crystal  symmetry  functional  volume [Å³ per atom]
Sc2GaS  Cmcm  DFT (r2SCAN)  19